Simulation summary

Calculations on orthorhombic CdHfO3 (cadmium hafnate) [Pnma] with r2SCAN yield a volume of 12.4 Å^3/atom.

With HSE06, we obtain for orthorhombic BiHf9Si5 [Amm2] (intermediate pair configuration) (remark: doubtful: it includes the strain energy of another functional's geometry) an E_int of the pair (< 0 for attraction) of -0.253 eV.

With PBEsol, we obtain for In-site Zn (ZnIn) (site 2 of 4) in monoclinic SnInAu [Cm] (1-in-12 replacement) a cell parameter a of 8.017 Å, a b lattice parameter of 4.626 Å, a lattice parameter c of 15.64 Å, a doped-site bond distance d_avg, averaged over the 4 nearest neighbours of 2.769 Å and a change in average atomic volume of -0.922 %.

With HISS, we obtain for Ca3Ga4Si2 [C2/m] a computed VBM–CBM gap of 0.00 eV.

Calculations on the (10-11) surface of rhombohedral Ga2Ag3 [R-3] (thickness t = 12.0 Å) with HISS (remark: doubtful) yield a DOS within ~0.2 eV of EF of 0.239 states/eV per atom.

Calculations on Ga-site Al (AlGa) in tetragonal GaCu2LaGe [P4/nmm] (dopant: Al, 25%) with HSE06 yield a DOS within ~0.4 eV of EF of 0.328 states/eV per atom.

Calculations on the neutral La vacancy (VLa) (site 1 of 4) in H-type lanthanum pyrosilicate [P-1] (supercell size: 44 atoms) with r2SCAN+D3(BJ)-ATM yield a net spin magnetic moment per cell of 3 Bohr magnetons and a maximum atom-resolved spin moment of 0.586 Bohr magnetons.

With HISS, we obtain for the neutral At vacancy (VAt) (next to 1 Mg and 2 Sn) in a sheet of SnMgAt4 (supercell size: 36 atoms) an IP of 5.06 eV.

Calculations on a (10-10)-oriented film of InRuLa3 (roughly 13 angstroms thick, using the ordered phase's crystallographic axes, outermost lanthanum atoms replaced by lutetium) with HSE06 yield a DOS within ~0.2 eV of EF of 0.547 states/eV per atom.

Calculations on a 2D sheet of monoclinic Hf3S4SeTe [Cm] (layer number N = 1) with r2SCAN+D3(BJ) yield a computed VBM–CBM gap of 0.47 eV.

With r2SCAN+D3(BJ), we obtain for monoclinic ordered ZrTe1.25S0.75 [Cm] a D_calc of 5.337 g cm⁻³, an avg. NN distance rNN of 2.701 Å, a cell parameter a of 27.14 Å, a b lattice parameter of 3.850 Å, a lattice parameter c of 6.656 Å and a lattice angle β of the conventional cell of 100.5 °.

Calculations on tetragonal RuW4V5 [P4/mmm] with HSE12s+SOC yield a DOS within ~0.2 eV of EF of 0.485 states/eV per atom.